crystal	symmetry	case	method	computed bandgap energy [eV]
tetragonal RbNaMg2As2	P4mm, tetragonal	-	PBE0	2.07
rhombohedral La2SbTe	R-3m, rhombohedral	-	WC	0.00
PtPd2In3	P4/mmm	-	hybrid DFT (HSE06)	0.00
cubic In7AlP8	F-43m, cubic	-	hybrid DFT (HSE06)	1.71
CsLiNiF6	P312	-	hybrid DFT (HSE06)	4.63
shirokshinite (KNaMg2Si4O10F2)	-	-	SOGGA11	6.47
rhombohedral ZnCrF6	R-3, rhombohedral	-	PBEsol+U	1.36
trigonal Hf4TiS6Se4	P3m1, trigonal	uniaxial strain ∥ [1-100]: +0.5%	CAM-B3LYP	3.43